DFT results

## (1 0 1) Cu2LaP2 surface [I4/mmm], t_film = 11.0 Å
DFT-PBEsol results
surface energy per unit area: 1.2 J/m²

## (10-11) AlB2-type vanadium diboride surface, t_film = 11.7 Å
DFT (LDA) results
remark: doubtful: it includes the strain energy of another functional's geometry
surface energy per unit area: 2.7 J/m²

## (11-20) BiCuSr surface [R3m], t_film = 9.1 Å
r2SCAN+SOC results
remark: doubtful: it includes the strain energy of another functional's geometry
surface energy per unit area: 0.7 J/m²

## (1 1 0) AuCuF6 surface [P21/c], t_film = 8.6 Å
PET-MAD-S 1.6 (machine-learned potential) results
surface energy per unit area: 0.6 J/m²

## (1 1 0) InRuScZr surface [P4mm], t_film = 4.5 Å
HISS results
remark: doubtful: it includes the strain energy of another functional's geometry
surface energy per unit area: 1.6 J/m²

## (10-10) Al3Ga2RuSc3 surface [P-62m], t_film = 11.4 Å
HSEsol results
remark: doubtful: it includes the strain energy of another functional's geometry
surface energy per unit area: 1.8 J/m²

## (1 1 0) XA-type CoFe2Si surface, t_film = 3.9 Å
HISS results
remark: doubtful: it includes the strain energy of another functional's geometry
surface energy per unit area: 1.3 J/m²

## (0 0 1) CHf5N4 surface [I4/mmm], t_film = 11.3 Å
DFT-PBEsol results
surface energy per unit area: 1.8 J/m²

## (1 0 1) Fe2Ni2PdPt surface [P4/mmm], t_film = 10.2 Å
DFT (LDA) results
remark: doubtful: it includes the strain energy of another functional's geometry
surface energy per unit area: 2.7 J/m²

## (0 0 1) Ge6Ti2V surface [C222], t_film = 13.4 Å
DFT-PBEsol results
surface energy per unit area: 1.7 J/m²

## LaNiAu2 [Cmcm], (001) surface, 15.0 Å film
BLYP results
remark: doubtful: it includes the strain energy of another functional's geometry
surface energy per unit area: 0.6 J/m²

## (11-20) BeS2Se2Zn3 surface [R3m], t_film = 3.8 Å
r2SCAN+D3(BJ)-ATM results
surface energy per unit area: 0.5 J/m²